Relaxed structures from a DFT study of Be on Al's site at the Al core of the 90° Shockley partial in AlAs (F-43m)

They can include metastable forms and reference structures, such as a clean host or a free molecule. Learned potentials proposed many of the starting structures, and made any amorphous part.

The defect in the dipole's cell (Al287As288Be, charge +1), relaxed in r2SCAN:
576
Lattice="19.6482 -19.728 0.0167 22.0094 19.728 -0.0284 0 0 16.0645" pbc="T T T"
Al 24.935 -12.71 0.006
As 10.992 -10.268 0.017
As 17.98 -10.269 0.008
As 24.904 -10.261 0.006
Al 20.305 -9.451 0.007
Al 27.219 -9.474 0.011
As 20.342 -6.988 0.011
As 27.232 -7.015 0.011
Al 22.662 -6.163 0.008
Al 29.538 -6.222 0.028
Al 8.61 -6.136 0.004
Al 15.716 -6.145 0.008
As 29.604 -3.752 0.021
As 15.841 -3.686 0.011
As 22.792 -3.699 0.007
Al 18.205 -2.869 0.014
Al 25.115 -2.868 -0.003
As 3.4 -0.433 0.007
As 18.546 -0.423 0.03
Al 20.877 0.422 0.001
As 35.478 2.832 0.005
As 21.188 2.872 0.005
As 14.392 3.023 0.004
Al 23.52 3.71 -0.001
Al 16.679 3.761 0.011
As 30.654 6.115 0.036
As 16.752 6.2 0.015
As 23.634 6.168 0.002
Al 12.162 6.987 -0.013
Al 19.049 7 0.005
Al 25.964 6.983 0.005
Al 32.991 6.97 0
As 12.156 9.426 -0.005
As 25.999 9.448 -0.002
As 19.065 9.451 0.009
Al 14.457 10.217 0.033
Al 21.364 10.277 -0.004
Al 28.326 10.271 0.007
As 21.319 12.737 -0.01
As 28.299 12.738 -0.014
Al 16.719 13.481 -0.002
Al 23.624 13.557 -0.018
Al 30.636 3.632 0.098
As 14.43 12.664 0.077
Al 31.921 -3.023 0.232
Al 13.943 0.634 0.277
As 32.478 -0.613 0.742
Al 11.593 0.752 1.348
As 34.78 -0.619 1.746
As 12.237 -3.541 1.89
As 28.849 -0.476 1.943
Al 24.366 0.426 1.94
As 16.983 -16.843 2.007
Al 19.296 -16.013 2.009
As 19.179 -13.557 2.011
As 26.086 -13.54 1.995
Al 14.481 -12.76 2.016
Al 21.491 -12.736 2.01
As 14.477 -10.276 2.013
As 21.455 -10.278 2.012
As 28.346 -10.309 2.013
Al 23.764 -9.453 2.014
Al 30.652 -9.532 2.019
Al 9.83 -9.409 2.028
Al 16.815 -9.447 2.018
As 30.642 -7.096 2.02
As 16.856 -6.977 2.026
As 23.791 -6.996 2.013
As 9.842 -6.913 2.011
Al 19.196 -6.162 2.02
Al 26.101 -6.192 2.012
Al 12.185 -6.044 1.967
As 5.009 -3.697 2.01
As 19.329 -3.698 2.028
As 26.197 -3.727 2.005
Al 35.149 -3.052 2.017
Al 7.337 -2.869 2.028
Al 21.67 -2.863 2.011
Al 28.502 -2.937 2.019
Al 14.69 -2.822 2.003
As 6.921 -0.416 1.993
As 22.012 -0.412 1.997
Al 4.547 0.428 1.983
Al 39.322 0.432 1.962
As 4.261 2.878 1.99
As 17.751 2.869 2.021
As 24.692 2.875 1.996
As 10.915 3.015 2.018
Al 34.2 3.586 2.017
Al 6.543 3.742 1.97
Al 20.06 3.701 2.017
Al 27.059 3.678 2.003
Al 13.194 3.817 1.975
As 27.141 6.148 2.009
As 34.151 6.083 1.999
As 13.296 6.246 2.014
As 20.173 6.159 2.014
Al 8.753 6.969 2.011
Al 15.602 6.992 2.021
Al 22.483 6.992 2.01
Al 29.486 6.957 2.047
As 15.613 9.434 2.037
As 29.515 9.444 2.017
As 22.517 9.455 2.007
Al 17.907 10.252 2.018
Al 24.834 10.277 2.004
As 17.867 12.706 2.017
As 24.801 12.742 1.994
Al 20.156 13.545 2
Al 27.12 13.566 1.994
As 20.037 16.005 1.983
Al 22.322 16.847 1.974
As 21.996 19.304 1.974
Al 32.932 -6.313 2.127
As 15.185 -0.417 2.113
Al 17.488 0.415 2.066
As 31.767 2.781 2.153
As 32.89 -3.874 2.268
Al 31.079 0.411 2.477
As 11.516 -0.312 3.743
As 38.117 -0.425 3.912
Al 27.7 0.414 3.899
Al 35.738 0.417 3.882
Be 9.937 3.787 3.923
As 20.457 -16.851 4.013
Al 22.756 -16.02 4.011
As 15.681 -13.564 4.018
As 22.639 -13.567 4.016
Al 18.009 -12.739 4.018
Al 24.941 -12.747 4.009
As 10.992 -10.277 4.03
As 17.982 -10.277 4.02
As 24.892 -10.296 4.017
Al 20.306 -9.457 4.019
Al 27.199 -9.504 4.013
Al 13.317 -9.403 4.013
As 27.187 -7.063 4.02
As 20.345 -6.996 4.022
As 13.337 -6.908 3.995
Al 29.501 -6.345 4.027
Al 22.662 -6.166 4.019
Al 8.676 -6.051 4.021
Al 15.7 -6.125 4.033
As 29.491 -3.924 4.011
As 36.283 -3.777 4.047
As 15.799 -3.656 4.047
As 22.787 -3.706 4.016
As 8.695 -3.534 4.01
Al 3.792 -2.885 4.012
Al 18.185 -2.855 4.033
Al 25.105 -2.883 4.009
Al 11.146 -2.758 3.958
As 3.461 -0.427 4
As 25.398 -0.426 3.98
Al 1.129 0.425 3.989
Al 20.904 0.421 4.034
Al 7.567 0.716 3.995
As 28.213 2.837 4.033
As 14.291 2.89 3.976
As 21.203 2.873 4.019
As 35.456 2.86 4.005
As 7.777 3.076 3.982
Al 16.607 3.69 4.017
Al 23.534 3.707 4.008
Al 37.8 3.703 3.98
As 9.87 6.059 3.974
As 16.717 6.148 4.027
As 23.646 6.171 4.013
Al 12.111 6.987 4.011
Al 19.022 6.97 4.02
Al 25.976 6.994 4.014
Al 32.992 6.958 4.015
As 12.141 9.431 4.023
As 19.053 9.427 4.021
As 26.019 9.467 4.01
Al 21.354 10.265 4.015
Al 28.349 10.305 4.017
As 21.315 12.727 4.007
As 28.351 12.793 4
Al 16.717 13.492 4.033
Al 23.62 13.552 4
As 23.499 16.013 3.985
Al 18.879 16.848 3.981
As 18.553 -0.411 4.092
Al 13.972 0.44 4.054
Al 30.622 3.626 4.149
As 30.649 6.108 4.079
Al 14.454 10.195 4.051
As 14.444 12.634 4.093
Al 31.7 -3.048 4.271
As 31.185 -0.627 4.804
As 28.873 -0.623 5.78
Al 10.969 0.724 5.843
As 34.805 -0.482 5.921
Al 39.304 0.423 5.927
As 10.929 3.096 5.868
Al 8.757 6.976 5.941
As 16.967 -16.85 6.017
Al 19.289 -16.022 6.019
As 19.171 -13.564 6.027
As 26.089 -13.531 6.023
Al 14.515 -12.721 6.027
Al 21.486 -12.744 6.024
As 21.448 -10.286 6.029
As 28.348 -10.3 6.015
As 14.493 -10.25 6.017
Al 23.756 -9.463 6.021
Al 30.649 -9.508 6.044
Al 9.83 -9.414 6.039
Al 16.829 -9.44 6.027
As 16.87 -6.978 6.026
As 23.776 -7.009 6.029
As 9.84 -6.919 6.033
Al 19.206 -6.162 6.029
Al 26.087 -6.221 6.028
Al 12.187 -6.074 6.022
As 26.157 -3.767 6.026
As 5.021 -3.694 6.014
As 19.34 -3.704 6.027
As 12.243 -3.577 6.021
Al 28.465 -3.044 6.007
Al 7.348 -2.86 5.997
Al 21.678 -2.868 6.026
Al 35.124 -2.947 6.035
As 6.923 -0.4 6.028
As 22.028 -0.42 6.031
Al 4.554 0.435 6.007
Al 24.349 0.437 6.007
As 4.266 2.884 5.995
As 17.733 2.87 6.027
As 24.677 2.885 6.022
Al 20.055 3.695 6.021
Al 27.03 3.702 6.019
Al 34.277 3.697 6.047
Al 6.545 3.754 5.989
Al 13.266 3.773 6.001
As 13.295 6.212 6.01
As 20.171 6.157 6.026
As 27.132 6.165 6.028
As 34.199 6.162 6.022
Al 15.6 6.983 6.038
Al 22.484 6.988 6.02
As 22.52 9.452 6.021
As 29.51 9.459 6.033
Al 17.911 10.24 6.03
Al 24.838 10.276 6.017
As 17.879 12.69 6.028
As 24.806 12.743 6.007
Al 20.16 13.552 6.013
Al 27.126 13.567 6.005
As 20.041 16.017 5.992
Al 22.329 16.856 5.991
As 22.012 19.314 5.959
As 30.641 -7.068 6.056
Al 32.942 -6.304 6.112
Al 14.659 -2.793 6.069
Al 17.345 0.43 6.075
Al 29.474 6.979 6.064
As 15.612 9.426 6.057
As 32.908 -3.862 6.198
As 14.927 -0.334 6.18
As 31.945 2.834 6.172
Al 32.593 0.454 6.487
As 10.231 -0.435 7.831
Al 27.938 0.418 7.916
Al 35.962 0.399 7.88
As 20.459 -16.851 8.022
Al 22.76 -16.02 8.023
As 15.683 -13.555 8.038
As 22.646 -13.563 8.028
Al 18.011 -12.732 8.038
Al 24.938 -12.708 8.018
As 17.981 -10.268 8.04
As 24.905 -10.259 8.028
Al 20.305 -9.45 8.037
Al 27.218 -9.469 8.02
Al 13.326 -9.429 8.031
As 13.367 -6.953 8.011
As 20.342 -6.987 8.043
As 27.232 -7.011 8.035
Al 22.662 -6.163 8.038
Al 8.615 -6.136 8.044
Al 15.719 -6.147 8.034
As 36.279 -3.796 8.023
As 8.53 -3.67 8.04
As 15.848 -3.686 8.032
As 22.792 -3.698 8.038
Al 3.826 -2.867 8.034
Al 18.212 -2.867 8.038
Al 25.115 -2.868 8.028
Al 10.869 -2.841 7.962
As 3.507 -0.41 8.045
As 18.559 -0.422 8.025
As 25.554 -0.42 7.957
As 38.267 -0.434 7.963
Al 1.14 0.424 8.007
Al 20.887 0.424 8.016
As 35.479 2.833 8.037
As 7.65 2.925 8.01
As 21.192 2.875 8.032
As 28.243 2.858 8.006
As 14.401 3.031 8.027
Al 23.523 3.712 8.028
Al 37.805 3.711 8.01
Al 9.916 3.805 7.975
Al 16.69 3.767 8.042
As 9.86 6.236 7.994
As 16.758 6.206 8.047
As 23.636 6.171 8.033
Al 12.168 6.997 8.024
Al 19.055 7.006 8.038
Al 25.965 6.987 8.037
Al 32.99 6.969 8.033
As 12.158 9.433 8.029
As 19.071 9.457 8.041
As 26.002 9.452 8.031
Al 21.37 10.285 8.029
Al 28.328 10.275 8.041
As 21.329 12.746 8.022
As 28.303 12.745 8.023
Al 16.722 13.483 8.03
Al 23.636 13.569 8.017
As 23.523 16.032 7.999
Al 18.885 16.83 8.004
As 10.991 -10.268 8.052
Al 29.539 -6.22 8.057
As 29.603 -3.751 8.053
Al 7.958 0.487 8.074
Al 30.635 3.632 8.131
As 30.653 6.115 8.069
Al 14.46 10.221 8.066
As 14.432 12.667 8.11
Al 31.92 -3.022 8.263
Al 13.988 0.637 8.316
As 32.475 -0.612 8.775
Al 11.686 0.636 9.493
As 34.779 -0.617 9.776
As 12.271 -3.588 9.916
As 16.99 -16.84 10.034
Al 19.305 -16.013 10.034
As 19.182 -13.556 10.04
As 26.071 -13.514 10.022
Al 14.482 -12.759 10.048
Al 21.494 -12.736 10.037
As 14.478 -10.276 10.046
As 21.457 -10.278 10.041
As 28.34 -10.269 10.036
Al 23.765 -9.453 10.04
Al 30.655 -9.52 10.048
Al 16.816 -9.445 10.049
As 23.791 -6.995 10.043
Al 26.101 -6.191 10.04
Al 12.197 -6.074 9.995
As 26.195 -3.727 10.036
Al 35.149 -3.049 10.048
Al 21.67 -2.861 10.042
Al 14.714 -2.817 10.03
As 28.846 -0.476 9.977
As 22.009 -0.41 10.023
Al 24.364 0.426 9.97
Al 39.335 0.436 9.98
As 4.237 2.874 10.019
As 17.768 2.874 10.048
As 24.692 2.875 10.027
As 10.979 2.954 9.979
Al 34.201 3.587 10.049
Al 20.072 3.707 10.047
Al 27.059 3.679 10.035
Al 6.492 3.774 10
Al 13.249 3.814 10.023
As 27.141 6.149 10.04
As 34.152 6.083 10.032
As 13.303 6.244 10.05
As 20.181 6.166 10.046
Al 8.72 7.023 10
Al 22.49 6.999 10.043
As 29.516 9.446 10.05
As 22.524 9.462 10.039
Al 24.84 10.288 10.038
As 17.871 12.71 10.048
As 24.813 12.755 10.029
Al 20.16 13.549 10.032
Al 27.133 13.589 10.033
As 20.043 16.01 10.013
Al 22.33 16.852 10.005
As 22.015 19.31 9.978
Al 9.829 -9.406 10.063
As 30.644 -7.086 10.052
As 16.855 -6.974 10.057
As 9.844 -6.91 10.051
Al 19.196 -6.159 10.051
As 5.038 -3.672 10.051
As 19.327 -3.694 10.058
Al 28.501 -2.936 10.051
Al 7.361 -2.795 10.08
As 15.274 -0.421 10.116
Al 4.657 0.434 10.063
Al 17.549 0.415 10.076
Al 15.612 6.995 10.056
Al 29.486 6.959 10.08
As 15.617 9.437 10.07
Al 17.912 10.255 10.05
Al 32.934 -6.307 10.159
As 7.038 -0.34 10.17
As 31.767 2.782 10.185
As 32.891 -3.87 10.3
Al 31.077 0.411 10.51
As 11.819 -0.398 11.759
As 38.123 -0.421 11.93
Al 27.695 0.413 11.933
Al 35.741 0.419 11.909
As 20.448 -16.85 12.044
Al 22.746 -16.018 12.047
As 22.634 -13.565 12.048
Al 18.012 -12.738 12.048
Al 24.931 -12.736 12.046
As 24.887 -10.287 12.05
Al 27.19 -9.491 12.048
Al 13.319 -9.403 12.049
As 13.34 -6.912 12.036
As 29.49 -3.92 12.043
As 22.784 -3.705 12.049
Al 3.791 -2.875 12.044
Al 25.104 -2.884 12.043
Al 11.199 -2.766 11.976
As 3.443 -0.422 12.01
As 25.392 -0.426 12.014
Al 1.123 0.426 12.006
As 14.332 2.868 12.011
As 35.46 2.861 12.035
As 7.573 3.02 12.022
Al 23.536 3.709 12.04
Al 37.804 3.704 12.01
Al 9.87 3.806 12.007
As 9.862 6.244 12.003
As 23.65 6.173 12.045
Al 25.978 6.998 12.046
Al 32.992 6.959 12.047
As 26.024 9.472 12.042
Al 21.356 10.267 12.047
Al 28.354 10.314 12.05
As 21.316 12.728 12.039
As 28.362 12.803 12.034
Al 23.621 13.555 12.033
As 23.498 16.015 12.016
Al 18.881 16.851 12.011
As 15.683 -13.562 12.051
As 10.994 -10.277 12.063
As 17.983 -10.275 12.052
Al 20.308 -9.455 12.051
As 27.186 -7.053 12.053
As 20.344 -6.993 12.054
Al 29.501 -6.34 12.06
Al 22.662 -6.167 12.052
Al 15.7 -6.121 12.066
Al 8.683 -6.015 12.06
As 36.285 -3.772 12.077
As 15.802 -3.653 12.083
As 8.715 -3.495 12.059
Al 18.187 -2.85 12.066
As 18.569 -0.408 12.129
Al 14.111 0.399 12.101
Al 20.913 0.422 12.069
As 28.212 2.837 12.066
As 21.207 2.875 12.052
Al 16.629 3.692 12.05
As 16.726 6.15 12.061
As 30.649 6.108 12.111
Al 12.161 7.024 12.052
Al 19.029 6.973 12.053
As 19.056 9.43 12.053
As 12.152 9.459 12.056
Al 14.467 10.21 12.084
As 14.449 12.646 12.125
Al 16.723 13.498 12.064
Al 30.622 3.625 12.181
Al 31.7 -3.045 12.303
Al 8.063 0.625 12.273
As 31.184 -0.625 12.837
Al 10.37 0.622 13.428
As 28.872 -0.622 13.813
As 5.005 -3.708 14.043
Al 28.465 -3.044 14.041
Al 7.314 -2.814 14.04
As 34.81 -0.48 13.951
Al 24.345 0.437 14.044
Al 39.294 0.423 13.953
As 4.222 2.88 14.043
As 10.984 2.948 13.99
Al 13.272 3.733 14.025
Al 6.491 3.766 14.05
As 13.294 6.183 14.043
Al 8.721 7.014 14.024
Al 24.835 10.271 14.049
As 24.799 12.734 14.039
Al 20.156 13.549 14.044
Al 27.117 13.562 14.034
As 20.035 16.013 14.023
Al 22.321 16.853 14.019
As 21.995 19.313 13.976
As 16.964 -16.85 14.05
Al 19.285 -16.021 14.054
As 19.17 -13.563 14.06
As 26.068 -13.519 14.066
Al 14.517 -12.719 14.061
Al 21.485 -12.743 14.06
As 21.447 -10.285 14.063
As 28.34 -10.272 14.056
As 14.493 -10.247 14.055
Al 23.756 -9.463 14.061
Al 30.65 -9.501 14.083
Al 9.83 -9.41 14.07
Al 16.829 -9.438 14.06
As 30.642 -7.063 14.089
As 16.868 -6.974 14.061
As 23.776 -7.009 14.064
As 9.842 -6.915 14.063
Al 32.943 -6.3 14.145
Al 19.205 -6.16 14.064
Al 26.087 -6.222 14.067
Al 12.188 -6.062 14.062
As 26.157 -3.768 14.061
As 19.336 -3.7 14.065
As 12.245 -3.571 14.071
Al 21.676 -2.867 14.062
Al 35.126 -2.946 14.067
Al 14.659 -2.789 14.109
As 6.735 -0.416 14.066
As 22.021 -0.418 14.075
Al 4.467 0.423 14.053
Al 17.369 0.423 14.126
As 17.741 2.867 14.067
As 24.676 2.884 14.056
Al 20.058 3.694 14.057
Al 27.03 3.701 14.052
Al 34.279 3.697 14.079
As 20.173 6.155 14.06
As 27.132 6.165 14.06
As 34.201 6.162 14.053
Al 15.595 6.974 14.069
Al 22.484 6.986 14.053
Al 29.475 6.98 14.095
As 15.61 9.42 14.089
As 22.518 9.449 14.053
As 29.511 9.459 14.064
Al 17.908 10.236 14.062
As 17.876 12.687 14.06
As 32.909 -3.859 14.23
As 31.947 2.835 14.204
As 14.981 -0.343 14.255
Al 32.596 0.455 14.518
As 10.215 -0.386 15.732
Al 27.938 0.419 15.949
Al 35.963 0.397 15.914
Al 10.836 -2.77 15.98
As 25.554 -0.42 15.991
As 38.269 -0.434 15.998
Al 1.073 0.419 16.049
Al 7.925 0.439 15.995
As 7.644 2.894 16.022
As 28.243 2.858 16.038
Al 37.803 3.71 16.044
Al 9.908 3.782 16.022
As 9.855 6.22 16.024
As 23.502 16.017 16.031
Al 18.883 16.828 16.037
As 20.444 -16.851 16.065
Al 22.745 -16.017 16.067
As 15.683 -13.556 16.071
As 22.64 -13.56 16.069
Al 18.011 -12.732 16.071
Al 13.324 -9.42 16.068
As 13.361 -6.94 16.054
As 36.277 -3.798 16.055
As 8.521 -3.673 16.056
Al 3.8 -2.881 16.053
